{"formula": "samarium oxyfluoride", "sg": "P4/nmm, #129", "xc": "SevenNet-l3i5 (machine-learned potential)", "formation energy [eV atom⁻¹]": -3.72}
{"formula": "Ca4Fe4P4CN3", "sg": "I4mm", "xc": "SevenNet-l3i5 (machine-learned potential)", "formation energy [eV atom⁻¹]": -0.67}
{"formula": "MnPt2Zn", "sg": "R-3m, #166", "xc": "SOGGA11", "remark": "doubtful: it includes the strain energy of another functional's geometry", "formation energy [eV atom⁻¹]": -0.44}
{"formula": "Au2AlAsSe4", "sg": "I-4, #82", "xc": "PET-OMat-S (machine-learned potential)", "formation energy [eV atom⁻¹]": -0.18}
{"formula": "PbZnTe2", "sg": "P3m1, #156", "xc": "PBEsol+D3", "remark": "doubtful: it includes the strain energy of another functional's geometry", "formation energy [eV atom⁻¹]": -0.17}
{"formula": "In2AlNAs2", "sg": "P-3m1, #164", "xc": "BEEF-vdW", "formation energy [eV atom⁻¹]": 0.17}
{"formula": "H8Co3P2O12", "sg": "P21/c, #14", "xc": "r²SCAN+rVV10", "formation energy [eV atom⁻¹]": -1.54}
{"formula": "Ti2CoRuSi2", "sg": "R3m", "xc": "OFR2", "formation energy [eV atom⁻¹]": -0.37}
{"formula": "Au2Bi3", "sg": "P63/mmc, #194", "xc": "HSE06", "formation energy [eV atom⁻¹]": -0.01}
{"formula": "AuBSe2", "sg": "I-42d", "xc": "PBEsol", "formation energy [eV atom⁻¹]": 0.07}
{"formula": "Sc2FeCo", "sg": "P4/mmm", "xc": "RPA@PBEsol", "remark": "doubtful: it includes the strain energy of another functional's geometry", "formation energy [eV atom⁻¹]": -0.11}
{"formula": "Ba3GeO", "sg": "Pm-3m, #221", "xc": "PBEsol", "formation energy [eV atom⁻¹]": -1.31}
{"formula": "Cu2Ag6In", "sg": "Immm, #71", "xc": "r²SCAN+rVV10", "formation energy [eV atom⁻¹]": 0.05}
{"formula": "Hf2O", "sg": "P-3m1", "xc": "mBEEF", "formation energy [eV atom⁻¹]": -1.82}
{"formula": "PdNiSi2", "sg": "P4mm, #99", "xc": "LDA", "remark": "doubtful: it includes the strain energy of another functional's geometry", "formation energy [eV atom⁻¹]": -0.51}
{"formula": "Ce2AsCl2I", "sg": "P4mm", "xc": "LAK", "remark": "doubtful: it includes the strain energy of another functional's geometry", "formation energy [eV atom⁻¹]": -1.94}
{"formula": "Se2Br", "sg": "C2/m, #12", "xc": "SevenNet-l3i5+D3(BJ) (machine-learned potential)", "remark": "doubtful: it relaxed to a cell whose proportions differ from the given one's by over 8%", "formation energy [eV atom⁻¹]": -0.16}
{"formula": "ZnGa5", "sg": "Cmmm, #65", "xc": "vdW-DF3-opt1", "remark": "doubtful: it includes the strain energy of another functional's geometry", "formation energy [eV atom⁻¹]": 0.04}
{"formula": "SrIn", "sg": "R-3m, #166", "case": "initial space group R-3m", "xc": "PET-OMAD-S (machine-learned potential)", "formation energy [eV atom⁻¹]": -0.35}
{"formula": "FeCoGa", "sg": "P63/mmc, #194", "xc": "HSE06", "remark": "doubtful: it includes the strain energy of another functional's geometry", "formation energy [eV atom⁻¹]": -0.07}
{"formula": "C4H3N3", "sg": "Pc, #7", "xc": "r²SCAN+D4", "formation energy [eV atom⁻¹]": 0.04}
{"formula": "Ag2HgGeSeTe3", "sg": "Aem2, #39", "case": "Cm ordering, 42% unlike pairs", "xc": "MS-PBEl", "remark": "doubtful: it includes the strain energy of another functional's geometry", "formation energy [eV atom⁻¹]": -0.13}
{"formula": "RbNbBr3", "sg": "P63/mmc, #194", "xc": "r²SCAN", "formation energy [eV atom⁻¹]": -1.37}
{"formula": "Ni2PdIn4", "sg": "R-3m, #166", "xc": "SevenNet-0 (machine-learned potential)", "formation energy [eV atom⁻¹]": -0.21}
{"formula": "HfTiAg", "sg": "P4/nmm, #129", "xc": "MACE-MPA-0 (machine-learned potential)", "formation energy [eV atom⁻¹]": -0.01}
{"formula": "NbZn2Tl", "sg": "P4/mmm, #123", "xc": "PET-MAD-S 1.6 (machine-learned potential)", "formation energy [eV atom⁻¹]": 0.04}
{"formula": "GaSnBi", "sg": "I4mm, #107", "xc": "HSE06", "formation energy [eV atom⁻¹]": 0.14}
{"formula": "Ta2NiSi2", "sg": "P4/mbm, #127", "xc": "revTPSS", "formation energy [eV atom⁻¹]": -0.54}
{"formula": "Gd2InO2", "sg": "I4/mmm", "xc": "PBEsol", "formation energy [eV atom⁻¹]": -2.49}
{"formula": "Ca2LaBiO6", "sg": "R-3, #148", "xc": "MACE-MPA-0+D3(BJ) (machine-learned potential)", "formation energy [eV atom⁻¹]": -2.63}
{"formula": "YbRh3B2", "sg": "P6/mmm, #191", "xc": "r²SCAN", "remark": "doubtful: two programs disagree under PBEsol", "formation energy [eV atom⁻¹]": -0.83}
{"formula": "Cd3Be2Te5", "sg": "R3m, #160", "xc": "PBEsol", "formation energy [eV atom⁻¹]": -0.28}